Relaxed structures from a DFT study of interstitial F at the Σ3 (111)[1-10] symmetric tilt grain boundary in CsCl-type RuAl

They can include metastable forms and reference structures, such as a clean host or a free molecule. Learned potentials proposed many of the starting structures, and made any amorphous part.

A periodic cell (56 Al and 56 Ru atoms), relaxed in r2SCAN with the first 20 atoms held:
112
Lattice="8.4373 0 0 4.2186 7.3069 0 0 0 24.9677" pbc="T T T"
Al 4.219 1.218 0
Al 8.437 1.218 0
Al 6.328 4.871 0
Al 10.547 4.871 0
Ru 2.109 0 1.16
Ru 6.328 0 1.16
Ru 4.219 3.653 1.16
Ru 8.437 3.653 1.16
Al 2.109 2.436 1.958
Al 6.328 2.436 1.958
Al 4.219 6.089 1.958
Al 8.437 6.089 1.958
Al 2.109 2.436 23.01
Al 6.328 2.436 23.01
Al 4.219 6.089 23.01
Al 8.437 6.089 23.01
Ru 2.109 0 23.808
Ru 6.328 0 23.808
Ru 4.219 3.653 23.808
Ru 8.437 3.653 23.808
Ru 4.214 1.209 2.613
Ru 8.44 1.209 2.612
Ru 6.327 4.867 2.603
Ru 10.545 4.861 2.615
Al 4.214 3.632 3.74
Al 8.437 3.632 3.74
Al 10.545 7.289 3.738
Al 6.326 7.293 3.761
Ru 2.107 2.413 4.484
Ru 6.325 2.404 4.479
Ru 4.21 6.072 4.479
Ru 8.441 6.072 4.479
Al 6.325 4.845 5.258
Al 4.21 1.193 5.362
Al 8.44 1.193 5.361
Al 10.544 4.843 5.358
Ru 4.215 3.624 6.222
Ru 8.434 3.624 6.221
Ru 10.543 7.276 6.224
Ru 6.324 7.277 6.266
Al 2.106 2.4 7.111
Al 6.324 2.371 7.098
Al 4.183 6.07 7.1
Al 8.464 6.07 7.101
Ru 6.323 4.864 7.799
Ru 4.194 1.168 8.003
Ru 8.454 1.169 8.003
Ru 10.542 4.832 7.986
Al 4.23 3.599 8.696
Al 8.417 3.6 8.696
Al 10.542 7.25 8.724
Al 6.323 7.287 8.854
Ru 6.324 2.307 9.796
Ru 2.104 2.459 9.879
Ru 4.228 6.037 9.853
Ru 8.417 6.037 9.854
Al 6.323 4.718 10.092
Al 4.145 1.156 10.549
Al 8.501 1.154 10.549
Al 10.542 4.87 10.533
Ru 6.322 0.011 11.327
Ru 4.217 3.613 11.291
Ru 8.429 3.612 11.289
Ru 6.323 5.061 12.35
Al 2.104 2.42 12.547
Al 6.322 2.408 12.49
Al 4.025 6.117 12.537
Al 8.621 6.116 12.539
Ru 6.323 7.278 13.436
Ru 4.27 3.694 13.647
Ru 8.373 3.692 13.645
Ru 6.322 0.074 13.71
Al 4.133 1.237 14.43
Al 8.513 1.238 14.429
Al 10.54 4.892 14.464
Al 6.322 4.888 14.734
Ru 6.322 2.399 15.175
Ru 2.105 2.518 15.154
Ru 4.173 6.126 15.203
Ru 8.471 6.126 15.205
Al 2.104 0.041 16.082
Al 4.224 3.678 16.245
Al 8.423 3.677 16.244
Al 6.323 0.018 16.286
Ru 4.197 1.237 16.998
Ru 8.449 1.237 16.998
Ru 10.542 4.889 17.015
Ru 6.324 4.91 17.108
Al 6.324 2.437 17.864
Al 2.105 2.46 17.863
Al 4.195 6.116 17.871
Al 8.453 6.115 17.872
Ru 2.106 0.018 18.695
Ru 4.219 3.667 18.742
Ru 8.429 3.666 18.742
Ru 6.324 0.019 18.763
Al 4.209 1.231 19.622
Al 8.441 1.231 19.622
Al 10.543 4.88 19.624
Al 6.325 4.887 19.676
Ru 2.107 2.446 20.484
Ru 6.325 2.44 20.488
Ru 4.212 6.101 20.487
Ru 8.438 6.102 20.488
Al 2.107 0.01 21.205
Al 6.326 0.009 21.239
Al 4.217 3.66 21.228
Al 8.435 3.66 21.228
Ru 10.546 4.873 22.349
Ru 4.214 1.22 22.353
Ru 8.44 1.22 22.352
Ru 6.327 4.878 22.357

A slab (56 Al, 1 F and 56 Ru atoms, net moment 4.7 μB), relaxed in r2SCAN with the first 20 atoms held:
113
Lattice="8.4373 0 0 4.2186 7.3069 0 0 0 36.33" pbc="T T F"
Al 2.105 2.441 15.773
Al 6.323 2.441 15.773
Al 4.214 6.095 15.773
Al 8.433 6.095 15.773
Ru 2.105 0.006 16.574
Ru 6.323 0.006 16.574
Ru 4.214 3.659 16.574
Ru 8.433 3.659 16.574
Al 4.214 1.224 17.731
Al 8.433 1.224 17.731
Al 6.323 4.877 17.731
Al 10.542 4.877 17.731
Ru 2.105 0.006 18.892
Ru 6.323 0.006 18.892
Ru 4.214 3.659 18.892
Ru 8.433 3.659 18.892
Al 2.105 2.441 19.678
Al 6.323 2.441 19.678
Al 4.214 6.095 19.678
Al 8.433 6.095 19.678
F 2.023 1.777 4.095
Al 2.169 2.49 5.583
Ru 6.339 0.028 6.496
Ru 4.242 3.66 6.471
Ru 8.343 3.609 6.569
Al 8.534 1.159 7.236
Al 10.516 4.822 7.163
Al 6.28 5.047 7.191
Ru 4.253 1.22 7.28
Ru 6.379 2.464 7.858
Ru 8.464 6.096 7.94
Ru 4.113 6.078 7.967
Ru 2.11 2.416 8.052
Al 6.295 7.28 8.84
Al 6.326 0.032 8.981
Al 4.226 3.664 8.951
Al 8.451 3.663 9.018
Ru 6.324 4.881 9.725
Ru 4.189 1.212 9.758
Ru 8.443 1.214 9.765
Ru 10.55 4.892 9.773
Al 6.336 2.452 10.617
Al 4.227 6.096 10.631
Al 8.43 6.071 10.628
Al 2.088 2.459 10.665
Ru 2.131 0.017 11.437
Ru 6.3 0.018 11.476
Ru 4.217 3.639 11.468
Ru 8.428 3.66 11.502
Al 4.212 1.225 12.439
Al 8.435 1.217 12.379
Al 6.318 4.884 12.364
Al 10.545 4.879 12.38
Ru 6.327 2.445 13.239
Ru 4.216 6.096 13.232
Ru 8.432 6.09 13.245
Ru 2.1 2.444 13.251
Al 2.102 0.003 13.962
Al 6.325 0.006 13.979
Al 4.216 3.663 13.976
Al 8.429 3.659 13.991
Ru 4.213 1.224 15.119
Ru 8.434 1.221 15.11
Ru 6.321 4.88 15.108
Ru 10.545 4.879 15.11
Ru 4.214 1.224 20.355
Ru 8.433 1.224 20.354
Ru 6.323 4.878 20.354
Ru 10.542 4.877 20.355
Al 2.105 0.005 21.484
Al 6.323 0.005 21.484
Al 4.214 3.659 21.484
Al 8.433 3.659 21.483
Ru 2.104 2.441 22.214
Ru 6.323 2.441 22.214
Ru 4.214 6.095 22.214
Ru 8.433 6.095 22.214
Al 4.214 1.224 23.081
Al 8.433 1.224 23.08
Al 6.323 4.877 23.08
Al 10.542 4.877 23.08
Ru 2.105 0.006 23.981
Ru 6.323 0.006 23.98
Ru 4.214 3.659 23.98
Ru 8.433 3.659 23.98
Al 2.105 2.441 24.809
Al 6.323 2.441 24.809
Al 4.214 6.095 24.809
Al 8.433 6.094 24.809
Ru 4.214 1.222 25.696
Ru 8.433 1.222 25.696
Ru 6.323 4.876 25.696
Ru 10.542 4.876 25.696
Al 2.105 0.004 26.571
Al 6.323 0.004 26.571
Al 4.214 3.658 26.571
Al 8.433 3.658 26.571
Ru 2.105 2.44 27.387
Ru 6.323 2.44 27.387
Ru 4.214 6.093 27.387
Ru 8.433 6.093 27.387
Al 4.214 1.222 28.251
Al 8.433 1.222 28.251
Al 6.323 4.876 28.251
Al 10.542 4.876 28.251
Ru 2.105 0.004 29.178
Ru 6.323 0.004 29.178
Ru 4.214 3.658 29.178
Ru 8.433 3.658 29.177
Al 2.104 2.438 29.837
Al 6.323 2.438 29.837
Al 4.214 6.092 29.837
Al 8.432 6.092 29.837

A slab (56 Al and 56 Ru atoms, net moment 4 μB), relaxed in r2SCAN with the first 20 atoms held:
112
Lattice="8.4373 0 0 4.2186 7.3069 0 0 0 36.33" pbc="T T F"
Al 2.105 2.441 15.773
Al 6.323 2.441 15.773
Al 4.214 6.095 15.773
Al 8.433 6.095 15.773
Ru 2.105 0.006 16.574
Ru 6.323 0.006 16.574
Ru 4.214 3.659 16.574
Ru 8.433 3.659 16.574
Al 4.214 1.224 17.731
Al 8.433 1.224 17.731
Al 6.323 4.877 17.731
Al 10.542 4.877 17.731
Ru 2.105 0.006 18.892
Ru 6.323 0.006 18.892
Ru 4.214 3.659 18.892
Ru 8.433 3.659 18.892
Al 2.105 2.441 19.678
Al 6.323 2.441 19.678
Al 4.214 6.095 19.678
Al 8.433 6.095 19.678
Al 2.133 2.535 5.704
Ru 4.217 3.649 6.432
Ru 6.333 0.037 6.495
Ru 8.418 3.605 6.483
Al 8.509 1.216 7.226
Al 10.522 4.837 7.192
Al 6.301 4.942 7.207
Ru 4.189 1.215 7.261
Ru 6.32 2.406 7.898
Ru 4.136 6.086 7.949
Ru 8.455 6.103 7.93
Ru 2.115 2.428 8.142
Al 6.296 7.267 8.841
Al 4.239 3.671 8.94
Al 6.329 0.013 8.975
Al 8.421 3.659 8.976
Ru 6.327 4.881 9.734
Ru 4.198 1.206 9.762
Ru 8.447 1.214 9.76
Ru 10.546 4.886 9.776
Al 6.334 2.448 10.613
Al 4.227 6.094 10.622
Al 8.43 6.07 10.622
Al 2.095 2.455 10.694
Ru 2.13 0.013 11.442
Ru 6.301 0.015 11.477
Ru 4.218 3.644 11.469
Ru 8.427 3.66 11.493
Al 4.211 1.227 12.438
Al 8.435 1.218 12.378
Al 6.32 4.881 12.367
Al 10.544 4.877 12.383
Ru 6.326 2.443 13.238
Ru 4.215 6.096 13.231
Ru 8.431 6.091 13.244
Ru 2.1 2.443 13.257
Al 2.102 0.002 13.965
Al 6.325 0.006 13.979
Al 4.217 3.664 13.976
Al 8.428 3.66 13.986
Ru 4.213 1.223 15.117
Ru 8.433 1.222 15.11
Ru 6.321 4.88 15.106
Ru 10.544 4.879 15.11
Ru 4.214 1.224 20.355
Ru 8.433 1.224 20.355
Ru 6.323 4.878 20.354
Ru 10.542 4.878 20.354
Al 2.105 0.005 21.484
Al 6.323 0.005 21.484
Al 4.214 3.659 21.484
Al 8.433 3.659 21.483
Ru 2.104 2.442 22.214
Ru 6.323 2.442 22.214
Ru 4.214 6.095 22.214
Ru 8.433 6.095 22.214
Al 4.214 1.224 23.08
Al 8.433 1.224 23.08
Al 6.323 4.877 23.08
Al 10.542 4.877 23.08
Ru 2.105 0.006 23.981
Ru 6.323 0.006 23.98
Ru 4.214 3.659 23.98
Ru 8.433 3.659 23.98
Al 2.105 2.441 24.809
Al 6.323 2.441 24.809
Al 4.214 6.095 24.809
Al 8.433 6.095 24.809
Ru 4.214 1.222 25.696
Ru 8.433 1.222 25.696
Ru 6.323 4.876 25.696
Ru 10.542 4.876 25.696
Al 2.105 0.005 26.571
Al 6.323 0.004 26.571
Al 4.214 3.658 26.571
Al 8.433 3.658 26.571
Ru 2.105 2.44 27.387
Ru 6.323 2.44 27.387
Ru 4.214 6.093 27.387
Ru 8.433 6.093 27.387
Al 4.214 1.222 28.25
Al 8.433 1.222 28.251
Al 6.323 4.876 28.251
Al 10.542 4.876 28.25
Ru 2.105 0.004 29.177
Ru 6.323 0.004 29.178
Ru 4.214 3.658 29.177
Ru 8.433 3.658 29.177
Al 2.105 2.438 29.837
Al 6.323 2.438 29.837
Al 4.214 6.092 29.837
Al 8.432 6.092 29.837
